Heusler AlPd2Ti, Sc_Ti center, 1 in 8 by DFT (LDA) (remark: doubtful: it includes the strain energy of another functional's geometry) -> substitutional energy -0.88 eV